| Formula | Symmetry | Method | Result |
|---|---|---|---|
| WNi₉In₂ | P4/mmm | r2SCAN meta-GGA | states at the Fermi level per eV per atom of its element (W 5d) 0.22; states at the Fermi level per eV per atom of its element (Ni 3d) 0.23; states at the Fermi level per eV per atom of its element (In 5s) 0.027; states at the Fermi level per eV per atom of its element (In 5p) 0.16 |
| C4H2N2O2STl2 | P21/c | r²SCAN+rVV10 | electron density of states mass 0.94 m_e; effective density of conduction states at 300 K 2.3e+19 per cm³; distance to the next conduction band 0.13 eV; hole mass 3.8 m_e; hole density of states mass 5.7 m_e; effective density of valence states at 300 K 3.5e+20 per cm³ |